ErNiAl4 (#63) | DFT (r2SCAN) | nearest neighbours (Ni–Al) 2.30 Å | nearest neighbours (Al–Al) 2.59 Å | nearest neighbours (Er–Al) 2.97 Å
AgAsF6 (#225) | DFT (r2SCAN) | nearest neighbours (As–F) 1.74 Å | nearest neighbours (Ag–F) 2.43 Å
Na4TcN3 (#9) | DFT (r2SCAN) | nearest neighbours (Tc–N) 1.78 Å | nearest neighbours (Na–N) 2.32 Å
ScPt2Al2 (#11) | DFT (r2SCAN) | nearest neighbours (Pt–Al) 2.48 Å | nearest neighbours (Sc–Pt) 2.78 Å
RbEuCr2O8 (#12) | DFT (r2SCAN) | nearest neighbours (Cr–O) 1.60 Å | nearest neighbours (Eu–O) 2.29 Å | nearest neighbours (Rb–O) 2.95 Å
Sr4Ag3Zn (#25) | DFT (r2SCAN) | nearest neighbours (Ag–Zn) 2.76 Å | nearest neighbours (Ag–Ag) 2.87 Å | nearest neighbours (Sr–Ag) 3.30 Å | nearest neighbours (Sr–Zn) 3.31 Å
MgIn8 (#139) | DFT (r2SCAN) | nearest neighbours (In–In) 3.25 Å | nearest neighbours (Mg–In) 3.27 Å
Ni5RhGe2 (#55) | DFT (r2SCAN) | nearest neighbours (Ni–Ge) 2.48 Å | nearest neighbours (Ni–Ni) 2.49 Å | nearest neighbours (Rh–Ge) 2.54 Å
Pd9SnGe2 (#123) | DFT (r2SCAN) | nearest neighbours (Pd–Ge) 2.74 Å | nearest neighbours (Pd–Pd) 2.75 Å | nearest neighbours (Pd–Sn) 2.78 Å
NaCu2AcF8 (I422) | DFT (r2SCAN) | nearest neighbours (Cu–F) 1.89 Å | nearest neighbours (Na–F) 2.45 Å | nearest neighbours (Ac–F) 2.50 Å
Ca3CuAg3 (#12) | DFT (r2SCAN) | nearest neighbours (Cu–Ag) 2.58 Å | nearest neighbours (Ag–Ag) 2.80 Å | nearest neighbours (Ca–Cu) 3.07 Å | nearest neighbours (Ca–Ag) 3.08 Å
CsCoScTe3 (#63) | r2SCAN+rVV10 | nearest neighbours (Co–Te) 2.57 Å | nearest neighbours (Sc–Te) 2.93 Å | nearest neighbours (Cs–Te) 3.80 Å
Mn3NiRh2As3 (#38) | DFT (r2SCAN) | nearest neighbours (Ni–As) 2.37 Å | nearest neighbours (Rh–As) 2.46 Å | nearest neighbours (Mn–As) 2.60 Å
Sr3MgRh2O9 (P-3m1) | DFT (r2SCAN) | nearest neighbours (Rh–O) 1.90 Å | nearest neighbours (Mg–O) 2.02 Å | nearest neighbours (Sr–O) 2.76 Å
Fr2BiCuCl6 (Fm-3m) | r2SCAN+rVV10 | nearest neighbours (Cu–Cl) 2.51 Å | nearest neighbours (Bi–Cl) 2.73 Å | nearest neighbours (Fr–Cl) 3.70 Å
CsCaVS4 (P21/m) | r2SCAN+rVV10 | nearest neighbours (V–S) 2.12 Å | nearest neighbours (Ca–S) 2.83 Å | nearest neighbours (Cs–S) 3.43 Å
K2PdTeS (#44) | r2SCAN+rVV10 | nearest neighbours (Pd–S) 2.42 Å | nearest neighbours (Pd–Te) 2.61 Å | nearest neighbours (K–S) 3.24 Å
LaY3Sc (#15) | DFT (r2SCAN) | nearest neighbours (Y–Sc) 3.21 Å | nearest neighbours (La–La) 3.47 Å
Cu4AuGa (#59) | DFT (r2SCAN) | nearest neighbours (Cu–Cu) 2.53 Å | nearest neighbours (Cu–Ga) 2.58 Å | nearest neighbours (Au–Ga) 2.64 Å
CsAuSnS3 (#12) | r2SCAN+rVV10 | nearest neighbours (Au–S) 2.30 Å | nearest neighbours (Sn–S) 2.38 Å | nearest neighbours (Cs–S) 3.68 Å
Rb3TeSe (#174) | r2SCAN+rVV10 | nearest neighbours (Se–Se) 2.41 Å | nearest neighbours (Rb–Se) 3.40 Å | nearest neighbours (Rb–Te) 3.66 Å
Y5Co2Rh (#140) | DFT (r2SCAN) | nearest neighbours (Co–Co) 2.18 Å | nearest neighbours (Y–Co) 2.88 Å | nearest neighbours (Y–Rh) 3.04 Å
Sc3NiIn5 (#189) | DFT (r2SCAN) | nearest neighbours (Ni–In) 2.71 Å | nearest neighbours (Sc–Ni) 2.82 Å | nearest neighbours (In–In) 2.83 Å
In2GaTe4 (#121) | r2SCAN+rVV10 | nearest neighbours (Ga–Te) 2.64 Å | nearest neighbours (In–Te) 2.88 Å
Rb3NaTi2Cl9 (#8) | r2SCAN+U+rVV10 | nearest neighbours (Ti–Cl) 2.39 Å | nearest neighbours (Na–Cl) 2.63 Å | nearest neighbours (Rb–Cl) 3.42 Å
HfFeIn5 (#123) | DFT (r2SCAN) | nearest neighbours (Fe–In) 2.70 Å | nearest neighbours (In–In) 2.99 Å | nearest neighbours (Hf–In) 3.14 Å
CaFe4(PO4)4 (#1) | r2SCAN+U | nearest neighbours (P–O) 1.51 Å | nearest neighbours (Fe–O) 1.85 Å | nearest neighbours (Ca–O) 2.30 Å
CuZnRuO4 (#74) | r2SCAN+U | nearest neighbours (Cu–O) 1.97 Å | nearest neighbours (Zn–O) 1.97 Å | nearest neighbours (Ru–O) 2.00 Å
Na3Mg2NpO6 (#12) | r2SCAN+U | nearest neighbours (Mg–O) 2.14 Å | nearest neighbours (Np–O) 2.14 Å | nearest neighbours (Na–O) 2.37 Å
Tl3CeSb2S6 (#12) | r2SCAN+rVV10 | nearest neighbours (Sb–S) 2.74 Å | nearest neighbours (Ce–S) 2.84 Å | nearest neighbours (Tl–S) 3.16 Å
SrP15 (#2) | r2SCAN+rVV10 | nearest neighbours (P–P) 2.17 Å | nearest neighbours (Sr–P) 3.10 Å
UCr4C4 (#87) | DFT (r2SCAN) | nearest neighbours (Cr–C) 1.94 Å | nearest neighbours (U–C) 2.57 Å